Computed values

AlCu2PtSc4 [R-3m, rhombohedral] by DFT-r2SCAN -> unscreened plasma energy of the conduction electrons 3.87 eV, lowest principal unscreened plasma frequency 3.22 eV, energy of the lowest plasmon mode 13.33 eV, localized surface plasmon resonance quality factor −ε1/ε2 at 633 nm 0.16, solar energy absorption of an opaque layer 44 %, T_vis of a 10 nm film 35 %
Al5PdRhBa [Imm2, orthorhombic] by DFT-r2SCAN -> unscreened plasma energy of the conduction electrons 4.69 eV, lowest principal unscreened plasma frequency 3.46 eV, energy of the lowest plasmon mode 12.77 eV, localized surface plasmon resonance quality factor −ε1/ε2 at 633 nm 0.47, solar energy absorption of an opaque layer 38 %, T_vis of a 10 nm film 35 %
GeTe3 [Pmm2, orthorhombic] by r²SCAN+rVV10 -> unscreened plasma energy of the conduction electrons 7.63 eV, lowest principal unscreened plasma frequency 6.97 eV, energy of the lowest plasmon mode 5.92 eV, localized surface plasmon resonance quality factor −ε1/ε2 at 633 nm 0.44, solar energy absorption of an opaque layer 25 %, T_vis of a 10 nm film 16 %
SrAu6In4 [P-6] by DFT-r2SCAN -> unscreened plasma energy of the conduction electrons 5.07 eV, lowest principal unscreened plasma frequency 4.73 eV, energy of the lowest plasmon mode 10.42 eV, localized surface plasmon resonance quality factor −ε1/ε2 at 633 nm 1.1, solar energy absorption of an opaque layer 25 %, T_vis of a 10 nm film 30 %
Zr4C3P [P6_3/mmc, hexagonal] by DFT-r2SCAN -> unscreened plasma energy of the conduction electrons 3.71 eV, lowest principal unscreened plasma frequency 1.52 eV, energy of the lowest plasmon mode 19.77 eV, solar energy absorption of an opaque layer 51 %, T_vis of a 10 nm film 32 %, energy width ΔE of the hyperbolic window 0.51 eV
FeCu3 [P-6m2] by DFT-r2SCAN -> unscreened plasma energy of the conduction electrons 7.05 eV, lowest principal unscreened plasma frequency 6.47 eV, energy of the lowest plasmon mode 13.33 eV, localized surface plasmon resonance quality factor −ε1/ε2 at 633 nm 0.51, solar energy absorption of an opaque layer 30 %, T_vis of a 10 nm film 28 %
GaZrY2N [P4/mmm, tetragonal] by DFT-r2SCAN -> unscreened plasma energy of the conduction electrons 3.36 eV, energy of the lowest plasmon mode 14.27 eV, solar energy absorption of an opaque layer 49 %, T_vis of a 10 nm film 19 %, energy width ΔE of the hyperbolic window 0.00 eV, mean imaginary dielectric constant ε₂ due to interband transitions at wavelengths of 800 to 2500 nm 14
Sn3GaIn2 [Cmmm, orthorhombic] by DFT-r2SCAN -> unscreened plasma energy of the conduction electrons 8.85 eV, lowest principal unscreened plasma frequency 7.66 eV, energy of the lowest plasmon mode 12.62 eV, localized surface plasmon resonance quality factor −ε1/ε2 at 633 nm 1.8, solar energy absorption of an opaque layer 11 %, T_vis of a 10 nm film 10 %
orthorhombic NiGe by DFT-r2SCAN -> unscreened plasma energy of the conduction electrons 5.13 eV, lowest principal unscreened plasma frequency 4.61 eV, energy of the lowest plasmon mode 19.00 eV, solar energy absorption of an opaque layer 44 %, T_vis of a 10 nm film 21 %, energy width ΔE of the hyperbolic window 0.00 eV
Co2LaB2 [I4/mmm, tetragonal] by DFT-r2SCAN -> unscreened plasma energy of the conduction electrons 3.83 eV, lowest principal unscreened plasma frequency 3.58 eV, energy of the lowest plasmon mode 13.95 eV, solar energy absorption of an opaque layer 49 %, T_vis of a 10 nm film 30 %, energy width ΔE of the hyperbolic window 0.00 eV
CuNiFe2 [Pmmm, orthorhombic] by DFT-r2SCAN -> unscreened plasma energy of the conduction electrons 6.73 eV, lowest principal unscreened plasma frequency 6.38 eV, energy of the lowest plasmon mode 11.93 eV, localized surface plasmon resonance quality factor −ε1/ε2 at 633 nm 0.26, solar energy absorption of an opaque layer 34 %, T_vis of a 10 nm film 22 %
GaAgCu [P4/nmm, tetragonal] by DFT-r2SCAN -> unscreened plasma energy of the conduction electrons 8.04 eV, lowest principal unscreened plasma frequency 7.46 eV, energy of the lowest plasmon mode 12.09 eV, localized surface plasmon resonance quality factor −ε1/ε2 at 633 nm 0.70, solar energy absorption of an opaque layer 24 %, T_vis of a 10 nm film 24 %